Computed values

compound  symmetry  case  method  theoretical E_g with SOC (negative values indicate band overlap) [eV]
LiTiPdGa  F-43m  temperature: 300, doping: 20  r2SCAN's bands with HSE06's correction to the gap (with spin-orbit coupling)  1.16
LiTaIr2  Fm-3m  temperature: 300, doping: 20  r2SCAN  -0.10
RaBa2Sb2  P-3m1  temperature: 300, doping: 20  r2SCAN's bands with HSE06's correction to the gap (with spin-orbit coupling)  0.68
Sr3LaP3  Cc  temperature: 300, doping: 20  r2SCAN's bands with HSE06's correction to the gap (with spin-orbit coupling)  1.75